Computed values

At the r2SCAN on HSE06 geometries level, the As_N–Li_Ga pair in wurtzite gallium mononitride in P63mc, no. 186 (charge +1, spin 1/2, about C1 symmetry, nucleus: Ga with 4 N at 1.93 to 1.97 Å and 1 Li at 2.58 Å, 4.12 Å from the atom with the most spin) (remark: a lower, rearranged state exists) shows a quadrupole coupling eQVzz/h of ⁶⁹Ga of 7.64 MHz and a net spin on the atom (in its Voronoi cell) of 0.002 electrons.

At the HSE06 level, Te on O's site in β-Ga2O3 in C2/m (charge +1, spin 1/2, on the O site with 3 Ga at a mean 1.91 Å, about Cs symmetry, nucleus: Ga with 4 O at 1.82 to 1.89 Å, 3.12 Å from the atom with the most spin, mean of 2 alike) (remark: this charge is never the stable one) shows a quadrupole coupling eQVzz/h of ⁶⁹Ga of 18.3 MHz, a field-gradient asymmetry η of 0.40, a net spin on the atom (in its Voronoi cell) of 0.009 electrons, a net s spin on the atom (in its PAW sphere) of -0.002 electrons, a net p spin on the atom (in its PAW sphere) of -0.002 electrons and a net d spin on the atom (in its PAW sphere) of 0.001 electrons.